First-principles data

CaC2-type BaO2, (001) facet, film 3.5 angstroms in thickness | MS2 | electron affinity: 1.38 eV
InGaSe2 [No. 160], atomically thin sheet, N = 2 layers | LDA (remark: doubtful) | electron affinity: 4.86 eV
Ga3B2As4Sb [No. 160], (11-20) facet, film 7.7 angstroms in thickness | AM05 | electron affinity: 3.91 eV
CdZnTe2 [No. 160], (11-20) facet, film 8.8 angstroms in thickness | PBE0@PBE | electron affinity: 2.98 eV
GaAl2PAs2 [No. 119], (100) facet, film 8.0 angstroms in thickness | RPBE | electron affinity: 4.04 eV
LiNbO3-type LiTaO3, (11-20) facet, film 5.1 angstroms in thickness | PBE0@PBE | electron affinity: 1.47 eV
PbCdS2 [No. 31], (100) facet, film 7.7 angstroms in thickness | HSE06 | electron affinity: 3.28 eV
Sn2SiGe3 [Cm], (010) surface, 8.4 Å film, hydrogen-capped | PBEsol | electron affinity: 3.57 eV
GeSnSSe [No. 160], (11-20) facet, film 4.0 angstroms in thickness | LDA | electron affinity: 3.91 eV
CaF2 [No. 62], (010) facet, film 5.5 angstroms in thickness | PBE | electron affinity: 1.77 eV
B3 BeTe, (110) facet, film 5.9 angstroms in thickness | r2SCAN+D4 | electron affinity: 4.06 eV
GeP [No. 12], atomically thin sheet, N = 2 layers | HSE06@PBE | electron affinity: 3.90 eV
MoSeTe, v_Te^0 center (site 2 of 2) in a sheet, 36-atom supercell | optB88-vdW (remark: doubtful) | electron affinity: 5.00 eV
AlVC2 [No. 186], (10-10) facet, film 14.3 angstroms in thickness | PBEsol | electron affinity: 5.15 eV
Cs4PdNiSb4 [No. 12], (010) facet, film 7.6 angstroms in thickness | PBE (remark: doubtful: the cells may differ in a second way, such as a distortion that only some of them made, so their differences needn't come from the stated change) | electron affinity: 1.62 eV
RuAs4 [No. 14], (010) facet, film 10.2 angstroms in thickness | r2SCAN | electron affinity: 4.72 eV
ZnSiN2 [R3m], (11-20) surface, 7.7 Å film | PBE | electron affinity: 4.31 eV
SnSi2C3 [No. 44], (100) facet, film 6.5 angstroms in thickness | LDA | electron affinity: 4.93 eV
Ga2TeSe, atomically thin sheet | LDA (remark: doubtful) | electron affinity: 4.58 eV
Sc2CS [No. 156], (11-20) facet, film 5.7 angstroms in thickness | PBE | electron affinity: 2.50 eV
GeSiCSn [No. 160], (11-20) facet, film 7.5 angstroms in thickness | PBEsol | electron affinity: 4.43 eV
Li4SrN2 [No. 141], (110) facet, film 5.4 angstroms in thickness | HSE06+D3(BJ) (remark: doubtful: the step to a band edge, which was taken from another method's bands, may not hold here) | electron affinity: 2.16 eV
PdSeS [No. 29], (100) facet, film 8.5 angstroms in thickness | PBE | electron affinity: 5.00 eV
Sc2Ge2S5 [P-3m1], sheet, 2 layers | rev-vdW-DF2 | electron affinity: 5.20 eV
W2S3Se [No. 10], atomically thin sheet, 1 layer thick | MS2 (remark: doubtful) | electron affinity: 4.00 eV
PbSnSTe [No. 160], (11-20) facet, film 6.5 angstroms in thickness | PBEsol | electron affinity: 4.07 eV
zinc-blende GaSb [F-43m], (110) surface, 11.0 Å film | PBE | electron affinity: 4.06 eV [expt.: electron affinity = 4.06 eV (single crystal, (110) face, photoelectric threshold minus gap)]
LaLuO3 [P3m1], (11-20) surface, 7.5 Å film | HSE06@PBE | electron affinity: 1.13 eV
PbCdSTe [R3m], (11-20) surface, 4.3 Å film | HSE06@PBE | electron affinity: 2.89 eV
MgBe2As2 [No. 164], (11-20) facet, film 7.5 angstroms in thickness | r2SCAN | electron affinity: 3.49 eV
alpha-cristobalite SiO2 [No. 92], (001) facet, film 10.6 angstroms in thickness | PW91 | electron affinity: 3.85 eV [expt.: SiO2 (amorphous): electron affinity = 0.9 eV (300 K, approximate)]
K3P [P63/mmc], (0001) surface, 10.1 Å film | revPBE+D3(BJ) | electron affinity: 1.61 eV